formula & case & theory & remark & nuclear quadrupole coupling constant C_Q of ⁶⁷Zn [MHz] \\
\hline
amorphous InGaZnO4 & Zn atom (bonded to 5 O; 3.24 Å from the defect) at interstitial H (charge -1; as a hydroxyl; nearest metals Ga at 2.4 Å, Ga at 2.5 Å, Ga at 2.7 Å, In at 2.8 Å and Ga at 2.9 Å) & HSE06 on r2SCAN geometries & such values missed their lab check; a learned potential made the glass; it may ionize in a larger cell; metals trap two of the electrons, and in HSE06 such forms are almost never as stable as charge +1 & 10.7 \\